{"compound": "Pb2ZrTiO6", "space_group": "R3m", "system": "Er on Zr's site", "method": "HSE06", "remark": "this charge state isn't settled", "nearest-neighbour Er–O distance, charge state +3 [Å]": 2.14, "distance of the Er atom from the lattice site, charge +3 [Å]": 0.24, "nearest-neighbour Er–O distance, charge state -1 [Å]": 2.13, "distance of the Er atom from the lattice site, charge -1 [Å]": 0.14}
{"compound": "α-TeO2", "space_group": "P41212", "system": "Er on Te's site", "method": "r²SCAN", "nearest-neighbour Er–O distance, charge state +2 [Å]": 2.20, "distance of the Er atom from the lattice site, charge +2 [Å]": 0.88, "nearest-neighbour Er–O distance, charge state +1 [Å]": 2.18, "distance of the Er atom from the lattice site, charge +1 [Å]": 0.63, "nearest-neighbour Er–O distance, charge state -1 [Å]": 2.13, "distance of the Er atom from the lattice site, charge -1 [Å]": 0.29}
{"compound": "ceria (CeO2)", "system": "substitutional erbium on the cerium site", "method": "DD-RSH-CAM", "nearest-neighbour Er–O distance, charge state +3 [Å]": 2.19, "distance of the Er atom from the lattice site, charge +3 [Å]": 0.41, "nearest-neighbour Er–O distance, charge state +2 [Å]": 2.20, "distance of the Er atom from the lattice site, charge +2 [Å]": 0.37, "nearest-neighbour Er–O distance, charge state +1 [Å]": 2.25, "distance of the Er atom from the lattice site, charge +1 [Å]": 0.26}
{"compound": "cubic Sc2O3", "system": "substitutional erbium on the scandium site, 24d Wyckoff site with 6 oxygen neighbors, average site–O distance 2.12 Å", "method": "HSE06", "remark": "this charge state isn't settled", "nearest-neighbour Er–O distance, charge state +2 [Å]": 2.15, "distance of the Er atom from the lattice site, charge +2 [Å]": 0.18}